Simulation summary

Q: What does r2SCAN-D4//ωB97X-D3(BJ) give for the gas-phase ion-pair formation e⁻ + RuCl(OH) → Ru(OH)⁺ + Cl⁻ + e⁻ (remark: not checked against measurements)?
A: The 0 K thermochemical threshold energy is 8.43 eV.

Task: estimate the B2GP-PLYP-D3(BJ)//ωB97X-D3(BJ) result for electron-impact ion-pair formation from gas-phase SiOI giving SiI⁺ and O⁻ (remark: not checked against measurements).
Answer: 0 K thermochemical threshold energy 11.43 eV

Task: estimate the B2GP-PLYP-D3(BJ)//ωB97X-D3(BJ) result for the gas-phase ion-pair formation e⁻ + InFCl → InF⁺ + Cl⁻ + e⁻ (remark: not checked against measurements).
Answer: 0 K thermochemical threshold energy 8.18 eV

Task: estimate the B2GP-PLYP-D3(BJ)//ωB97X-D3(BJ) result for the gas-phase ion-pair formation e⁻ + SnMe(NMe2)3 → SnMe(NMe2)2⁺ + NMe2⁻ + e⁻ (remark: not checked against measurements).
Answer: 0 K thermochemical threshold energy 8.07 eV